KNa2CuO2 [#107], at a pressure of 8 GPa / GLLB-SC / calculated band gap: 4.27 eV
cubic BAs [F-43m] / HSE / calculated band gap: 1.91 eV; vs measured: band gap 1.82 eV (zincblende)